Simulation summary

Q: What does r²SCAN give for a neutral Nb vacancy in Al₅NbNi₄ (P4/mmm) (supercell size: 40 atoms)?
A: The density of states within about 0.4 eV of the Fermi level is 0.419 states/eV per atom.